Calculated properties

When an O atom (neighbours Ga at 1.96 Å (which has 3 O), In at 2.15 Å (5 O), In at 2.29 Å (6 O), In at 2.33 Å (6 O); 3.37 Å from the defect) at an O vacancy holding one H (charge 0; as H on metal; the missing O was bonded to 2 Ga and 1 Zn; nearest metals Ga at 1.8 Å, Ga at 2.0 Å, Zn at 2.3 Å, In at 3.4 Å and In at 3.9 Å) in amorphous InGaZnO4 of low density (5.24 g/cm³) is calculated with LAK on r²SCAN geometries (remark: not checked against measurements; a learned potential made the glass; it may ionize in a larger cell; this form is never the stable one in HSE06), the contact hyperfine parameter for O-17 is -81.0 MHz, the ¹⁷O HFC tensor principal value of least magnitude is -69.0 MHz, the principal ¹⁷O hyperfine coupling constant of intermediate magnitude is -70.0 MHz and the ¹⁷O HFC tensor principal value of greatest magnitude is -104 MHz.